Computed values

| Crystal | System | Theory | Remark | Result |
|---|---|---|---|---|
| HfI4* + SiH3* → HfI3* + SiH3I* over Si-terminated HfSi(210), with the axes ordered b < c < a | - | optB88-vdW//rev-vdW-DF2 | this method puts whole depositions too far uphill | surface reaction energy ΔE, each adsorbate in its own cell 0.30 eV |
| GeSe2 with an amorphous structure | reaction Se-Se + H2S → Se-SH + H-Se of one molecule with one Se-Se bond, at one 2.35 Å bond picked as typical, with the attacked Se bonded to 1 Se and 1 Ge, and the leaving Se to 1 Se and 1 Ge at an angle of 94° to the bond | r2SCAN+rVV10 | this method missed its lab check on reaction energies; a learned potential made the glass | energy change on reaction, starting from the free gas and the gas-free glass (negative when favoured) 0.07 eV |
| reaction Hf(MeCp)2N* → Hf(MeCp)2* + N* on Hf/N-terminated HfN(100) | - | RPBE//rev-vdW-DF2 | this method puts whole depositions too far uphill; an adsorbate's ring lies on the surface, and has nearly left its metal | surface reaction energy ΔE, each adsorbate in its own cell 2.02 eV |
| reaction Al(iPr-amd)(CH3)2* → Al(iPr-amd)(CH3)* + CH3* on Al-terminated Ni2Al3(10-11) | iPr-amd: N,N'-diisopropylacetamidinate | rev-vdW-DF2 | this method puts whole depositions too far uphill | surface reaction energy ΔE, each adsorbate in its own cell -0.87 eV |
| chlorinated α-Al2O3(0001) (terminal Cl density 5.1 nm⁻², bridging OH density 5.1 nm⁻²) | reaction O-H* + BCl3 → O-BCl2* + HCl (first ligand exchange), 1.37 nm² cell | r2SCAN+rVV10 | not checked against measurements; other bonds change too | ΔE from infinitely separated reactants to infinitely separated products 0.94 eV; relative energy of the adsorbed product state before desorption (separated reactants = 0) 0.80 eV; volatile by-product desorption energy 0.14 eV |
| reaction AlH(MeCp)* → Al(MeCp)* + H* on Al-terminated D023-ZrAl3(110) | - | optB88-vdW//rev-vdW-DF2 | this method puts whole depositions too far uphill | surface reaction energy ΔE, each adsorbate in its own cell 0.08 eV |
| the reaction CH3N(CH3)CH2CHN(CH3)CH3* → CH3N(CH3)CH2CH* + N(CH3)2* on Co/Si-terminated CoSi2(110) | - | rev-vdW-DF2 | not checked against measurements | surface reaction energy ΔE, each adsorbate in its own cell -0.88 eV |
| α-AlF3(01-12) with one added AlF3 unit | ligand transfer F* + TiCl4 → Cl* + TiFCl3, which hands Cl to the added Al atom (originally bonded to 5 F; already with 2 Cl in place of as many F), 1.92 nm² cell | r2SCAN+rVV10 | not checked against measurements; other bonds change too | reaction energy with products still adsorbed, relative to the separated reactants -1.23 eV |
| OH-terminated α-cristobalite SiO2(101), 4.9 single SiOH/nm² | reaction O-Mn(iPr-amd)* + NH3 → O-Mn(NH2)* + HiPr-amd (co-reactant's ligand exchange; following O-H* + Mn(iPr-amd)2 → O-Mn(iPr-amd)* + HiPr-amd; the grafted Mn is bonded to one O and one OH of the surface; iPr-amd = N,N'-diisopropylacetamidinato), 1.63 nm² cell | ωB97M-V//r2SCAN+rVV10 | not checked against measurements; other bonds change too | reaction energy after desorption of the gaseous product, relative to the separated reactants -0.06 eV |
| reaction OH* → H* + O* on Al/Rh-terminated RhAl(110) precovered with 8.9 O per nm² | 1.01 nm² cell | optB88-vdW//rev-vdW-DF2 | not checked against measurements; the surface itself rearranges; the layer rearranges into a higher form than its reference, and a lower one may exist; may include a further rebuilding of the surface | surface reaction energy ΔE, each adsorbate in its own cell 0.22 eV |
| surface reaction TiF4* + H* → TiF3* + HF* on an Si/Ti-terminated C54-TiSi2(131) slab in the a < b < c axis setting | - | rev-vdW-DF2 | this method puts whole depositions too far uphill | surface reaction energy ΔE, each adsorbate in its own cell 0.57 eV |
| reaction Al(C2H5)(Cp)* → Al(C2H5)* + (Cp)* on Al-terminated NiAl(100) | - | optB88-vdW//rev-vdW-DF2 | this method puts whole depositions too far uphill; an adsorbate's ring lies on the surface, and has nearly left its metal | surface reaction energy ΔE, each adsorbate in its own cell -1.03 eV |
| Al3O3N with an amorphous structure | reaction Al-N + HCl → Al-Cl + H-N of one molecule with one Al-N bond, at one 1.97 Å bond picked for a low transition state and for a low product, with the attacked Al bonded to 2 O and 2 N, and the leaving N to 4 Al at angles of 106°, 113° and 117° to the bond | rev-vdW-DF2 on r2SCAN+rVV10 geometries | the same calculation in r2SCAN+rVV10 missed its lab check on reaction energies; a learned potential made the glass; other bonds change too; the search is unsure in glasses with a metal; the molecule falls apart with no barrier; includes a lasting rearrangement of the glass | energy change on reaction, starting from the free gas and the gas-free glass (negative when favoured) 0.09 eV |
| AlHCl2(ads) → AlCl2(ads) + H(ads) on Al/Cu-terminated θ-CuAl2(101) | - | RPBE//rev-vdW-DF2 | this method puts whole depositions too far uphill | surface reaction energy ΔE, each adsorbate in its own cell -0.21 eV |
| the reaction HCHO* → CH2* + O* on Al/Ru-terminated RuAl(110) | - | rev-vdW-DF2 | not checked against measurements | surface reaction energy ΔE, each adsorbate in its own cell -0.74 eV |
| amorphous LaAlO3 | reaction La-O + H2 → La-H + H-O of one molecule with one La-O bond, at one 2.64 Å bond picked as typical, with the attacked La bonded to 7 O, and the leaving O to 2 Al and 1 La at angles of 92° and 113° to the bond | r2SCAN+rVV10 | this method missed its lab check on reaction energies; a learned potential made the glass; other bonds change too; the search is unsure in glasses with a metal; the attacked bond doesn't fully break | energy change on reaction, starting from the free gas and the gas-free glass (negative when favoured) 1.42 eV |
| *PCH3 → *CH3 + *P over Cu(111) | - | RPBE//rev-vdW-DF2 | not checked against measurements | surface reaction energy ΔE, each adsorbate in its own cell 0.90 eV |
| clean Ge(001)-2×1 | reaction GeH3C4H9(g) → GeH2C4H9* + H* (dissociative adsorption) at neighbouring atoms of two dimers in one row (bare Ge and bare Ge), 2.56 nm² cell | r2SCAN+rVV10 | not checked against measurements; a state with two lone dangling bonds may have a lower, spin-polarized form | E_rxn (product vs. separated reactants) -1.76 eV |
| (0001) surface of β-Si3N4 terminated by OH (6.0 nm⁻²) and NH (6.0 nm⁻²) | etch step (*N)2Si(OH)2 + H2O(g) → (*N)Si(OH)3 + *NH (H2O breaking the Si-N back bond; once the site has reacted with 1 H2O; the site also has a dative bond to *NH2), 1.50 nm² cell | RPBE//r2SCAN+rVV10 | not checked against measurements; includes the relief of any strain from the step before; other bonds change too; the surface is metastable, as it has a lower form | energy of reaction (infinitely separated reactants to product) -1.59 eV |
| *HCHO → *CH2 + *O over Ir(100) | - | optB88-vdW//rev-vdW-DF2 | not checked against measurements | surface reaction energy ΔE, each adsorbate in its own cell -0.30 eV |
| CH3CH2I* decomposition to CH3CHI* and H* on the (111) face of rhodium carrying 1.9 acetylacetonate groups per square nanometer | 1.57 nm² cell, acac: acetylacetonate | optB88-vdW//rev-vdW-DF2 | not checked against measurements | surface reaction energy ΔE, each adsorbate in its own cell 0.13 eV |
| reaction MoCp2* → Mo(cyclo[CCHCHCHCH])(Cp)* + H* on Mo(111) | - | optB88-vdW//rev-vdW-DF2 | this method puts whole depositions too far uphill; an adsorbate's ring lies on the surface, and has nearly left its metal | surface reaction energy ΔE, each adsorbate in its own cell -0.37 eV |
| hydroxylated In2O3(111) surface of the bixbyite phase, with 3.4 bridging OH per nm² | reaction O-H* + ZrCl4 → O-ZrCl3* + HCl (first ligand exchange), 1.78 nm² cell | HSE06-D3(BJ)//r2SCAN+rVV10 | not checked against measurements | ΔE from infinitely separated reactants to infinitely separated products -1.14 eV; energy of the separated products relative to the separated reactants for the best site identified -1.48 eV |
| H-covered InN(0001) | reaction NH2(g) + H* → NH3(g) (abstraction by a radical) at a surface In atom, H on three top atoms in four, 1.30 nm² cell | RPBE//r2SCAN+rVV10 | not checked against measurements; its electronic state is in doubt | reaction energy after desorption of the gaseous product, relative to the separated reactants -2.43 eV; energy change from separated reactants to products still adsorbed on the surface -3.31 eV; energy of desorption of the gaseous product 0.88 eV |